First-principles data

r²SCAN+D3(BJ) run on ScTeI (Pmmn), atomically thin sheet, 3-layer slab (remark: doubtful) finished: mean electron effective mass = 1.20 electron masses
PBEsol+D3(BJ) run on Ca₃PClIBr (Pmmm) finished: mean electron effective mass = 0.30 electron masses
LAK run on BSb (boron antimonide) (P4₂/mnm) finished: mean electron effective mass = 0.36 electron masses
r²SCAN+D3(BJ) run on NbVO₅ (P2₁/m) finished: mean electron effective mass = 2.05 electron masses
HISS run on Ti4Au4AlTl3 (P-43m) finished: mean electron effective mass = 0.67 electron masses
r²SCAN run on K2SBr3Cl3 (Fmm2) finished: mean electron effective mass = 0.43 electron masses
HSE06 run on Li₂GeS₃ (lithium metathiogermanate) (Imm2) finished: mean electron effective mass = 0.42 electron masses
r²SCAN+rVV10 run on CaTlBr₃ (P2₁/m), atomically thin sheet, 2-layer slab (remark: doubtful) finished: mean electron effective mass = 0.88 electron masses
HSE06+D3 run on InGaAl₂S₄Se₂ (Cm) finished: mean electron effective mass = 0.31 electron masses
PBEsol+D3(BJ) run on Zn₃SiGe₂P₆ (C2) finished: mean electron effective mass = 0.18 electron masses
r²SCAN run on MgLa2PtO6 (P21/c) (remark: doubtful) finished: mean electron effective mass = 1.74 electron masses
PBEsol run on Li₂MgZrSe₄ (P2/m) finished: mean electron effective mass = 0.32 electron masses
SOGGA11 run on Rb3Li3Zn2CdS6 (F222) finished: mean electron effective mass = 0.33 electron masses
BEEF-vdW run on NaAuPbSe₂ (P2/c) finished: mean electron effective mass = 0.35 electron masses
r²SCAN run on Ta₂VO₆ (C2/m) (remark: doubtful) finished: mean electron effective mass = 1.48 electron masses
HSE06 run on Ca3Hf2TiIr3Ga3 (Imm2) (remark: doubtful) finished: mean electron effective mass = 0.91 electron masses